Calculated properties

ordered GaTe0.125Se0.375S0.5, 2D slab by vdW-DF (remark: doubtful) → conduction band minimum below the vacuum level 3.69 eV